{"formula": "gaseous Ru(OSi(OSiH3)3)Cp(CO)2", "xc": "ωB97X-D3(BJ)", "dipole moment [D]": 5.87}
{"formula": "gaseous Ru(CH3)I(CO)2", "xc": "ωB97X-D3(BJ)", "dipole moment [D]": 2.63}
{"formula": "gaseous Cr(C8H11N)(CO)3 (C8H11N has SMILES CN(C)c1ccccc1)", "case": "from the crystal with space group P-1, 4 formula units per primitive cell", "xc": "rev-vdW-DF2", "dipole moment [D]": 7.23, "lowest harmonic wavenumber [cm-1]": 22, "mean Cr-C bond length [Å]": 2.098}